K8As2Te in R-3m by r2SCAN+rVV10 -> theoretical density 2.30 g cm⁻³, decomposition energy (negative if stable) 10 meV per atom, E_coh 2.11 eV/atom